Calculated properties

CaMg₂F₆ in C2/m, No. 12 | r²SCAN | B0: 72 GPa
CaAgW₂O₈ in P1̄, No. 2 | r²SCAN | B0: 81 GPa
Ba₅Dy₈Zn₄O₂₁ in I4/m, No. 87 | r²SCAN | B0: 134 GPa
LaPt₄Au in F4̄3m, No. 216 | r²SCAN | B0: 176 GPa
BaCaGa₄O₈ in Imm2, No. 44 | r²SCAN | B0: 92 GPa
Y₃Mg₃Cu₂Au in P6̄2m, No. 189 | r²SCAN | B0: 67 GPa
Ta5Cu in C2/m | r²SCAN | B0: 198 GPa
Sc₄CS₂ in Cmmm, No. 65 | r²SCAN | B0: 92 GPa